NiPtAsI (P3m1), at 2 GPa
functional: GGA-PBE
volume: 19.6 Å³ per atom

Ga<sub>2</sub>Al<sub>2</sub>SbPAs<sub>2</sub> (Aem2)
functional: GFN1-xTB (tight binding)
volume: 23.5 Å³ per atom